{"compound": "Ag2 Cd1 Ge1 S4", "space_group": "I-42m, tetragonal", "system": "hole-type charge carriers", "method": "HSE06 + SOC", "Seebeck coefficient (1e+18 cm⁻³ doping, 900 K) [uV/K]": 766, "Seebeck coefficient (1e+19 cm⁻³ doping, 900 K) [uV/K]": 568, "Seebeck coefficient (1e+20 cm⁻³ doping, 900 K) [uV/K]": 371, "Seebeck coefficient (1e+21 cm⁻³ doping, 900 K) [uV/K]": 187}
{"compound": "Al1 Ga1 S4 Zn1", "space_group": "I-4, tetragonal", "system": "600 K", "method": "r2SCAN", "phonon thermal conductivity in the a direction inside one 100 nm grain [W/m·K]": 3.0, "intragrain lattice thermal conductivity along b for a grain size of 100 nm [W/m·K]": 3.0, "c-axis lattice thermal conductivity of a single 100 nm grain [W/m·K]": 3.9}
{"compound": "Ga2 Ge2 O7", "space_group": "P2_1/c, monoclinic", "method": "r2SCAN", "ν of the strongest IR band [cm-1]": 677, "integrated IR intensity (strongest peak) [km/mol]": 1342, "ΣI_IR [km/mol]": 7110, "maximum polar-mode LO frequency ωLO [cm-1]": 1079}
{"compound": "B2 Ba2 Ca1 O6", "space_group": "C2/m, monoclinic", "system": "600 K", "method": "r2SCAN", "phonon thermal conductivity in the a direction inside one 100 nm grain [W/m·K]": 1.6, "intragrain lattice thermal conductivity along b for a grain size of 100 nm [W/m·K]": 1.3, "c-axis lattice thermal conductivity of a single 100 nm grain [W/m·K]": 1.0}
{"compound": "Ca1 Cr2 O8 Sr1", "space_group": "I-4m2, tetragonal", "method": "r2SCAN", "NLO coefficient d_powder [pm/V]": 0.41, "largest nonlinear optical coefficient d with fundamental and second harmonic polarised in the same direction [pm/V]": 0.56, "Miller δ [pm/V]": 0.035}
{"compound": "In1 S2 Sc1", "space_group": "R3m, rhombohedral", "method": "r2SCAN", "formation energy relative to the convex hull [meV atom⁻¹]": 57, "cohesion energy [eV/atom]": 4.58, "ρ [g/cm³]": 4.09}
{"compound": "As2 Ba1 P1", "space_group": "C2/m, monoclinic", "method": "r²SCAN and r²SCAN+rVV10", "εs": 14.6}
{"compound": "N6 Ta3 Y1", "space_group": "P2_1/m, monoclinic", "method": "HSE06 + SOC", "electrical conductivity per relaxation time σ/τ of the undoped material at 600 K [×10¹⁸ per Ω m s]": 1.8e-05, "electrical conductivity per relaxation time σ/τ of the undoped material at 900 K [×10¹⁸ per Ω m s]": 0.0022}